First-principles data

1. Pd3Nb2S8 (Pbam): PET-OMat-S+D3(BJ) (machine-learned potential) minimum optical phonon frequency ω_min at the Γ point (imaginary modes negative) 33.90 cm-1